* K2NiCoCl6 [P4/mmm, No. 123], transition: Néel: r²SCAN+U linear response mean-field T_N from linear-response exchange constants 387 K, θCW (linear response) -361 K, magnon bandwidth from linear-response theory 123 meV, spin-wave velocity vsw from linear-response theory 31.8 km/s
* CsFeO2 [I-42d, No. 122]: r²SCAN linear response, mean field mean-field T_N from linear-response exchange constants 1718 K
* KCuMnSe2 [Cccm, No. 66], transition: Néel: r²SCAN linear response, mean field mean-field T_N from linear-response exchange constants 941 K
* Sr3Fe2SiO8 [Pmc21]: r²SCAN linear response, mean field mean-field T_N from linear-response exchange constants 1219 K
* BaMn2As2 [I4/mmm, No. 139], transition: Néel: PBE linear response, mean field mean-field T_N from linear-response exchange constants 1101 K
* cubic RbNiF3, transition: Néel: r²SCAN linear response, mean field mean-field T_N from linear-response exchange constants 357 K
* K2ZnNiF6 [P4/mmm, No. 123]: r²SCAN linear response, mean field mean-field T_N from linear-response exchange constants 155 K
* Sr2CrO3 [Immm, No. 71], transition: Néel: r²SCAN linear response, mean field mean-field T_N from linear-response exchange constants 706 K
* Cs3Mn2Fe4As6 [Immm, No. 71], transition: Néel: r²SCAN linear response, mean field mean-field T_N from linear-response exchange constants 1555 K
* CrTiSiO5 [C2/c, No. 15], transition: Néel: r²SCAN+U linear response mean-field T_N from linear-response exchange constants 539 K, θCW (linear response) -158 K, magnon bandwidth from linear-response theory 383 meV
* Li2MnN2 [Ibam, No. 72]: r²SCAN linear response, mean field mean-field T_N from linear-response exchange constants 1716 K
* RbCoCl3 [P4/mmm, No. 123], transition: Néel: PBE+U linear response, mean field mean-field T_N from linear-response exchange constants 308 K
* CsCu2F7 [P4/mmm, No. 123], transition: Néel: PBE+U linear response, mean field mean-field T_N from linear-response exchange constants 1010 K
* PbBiCu4FeS6 [Pmc21]: r²SCAN linear response, mean field mean-field T_N from linear-response exchange constants 699 K
* Na2MnSe2 [Ibam, No. 72], transition: Néel: PBE+U linear response, mean field mean-field T_N from linear-response exchange constants 631 K
* MnThN2 [P3121, No. 152]: r²SCAN linear response, mean field mean-field T_N from linear-response exchange constants 1195 K